Computed values

At the r²SCAN level, BaSrO2 [I41/amd] shows a V/N of 19.2 A^3/atom.

At the r²SCAN+rVV10 level, CuAlTeS [I2_12_12_1] shows a ρ of 4.65 g/cm3, an energy above the convex hull of competing phases of 70 meV atom⁻¹ and a cohesive energy of 3.98 eV atom⁻¹.

According to r²SCAN+rVV10, a (121)-oriented surface of Cu2GeTe2S [Imm2] has a surface energy σ of 0.54 J/m2.

According to DD-r²SCANH with spin-orbit coupling, Ba4Hf3O10 [I4/mmm] has a bandgap difference (lowest direct − fundamental, DD-r2SCANH) of 0.05 eV.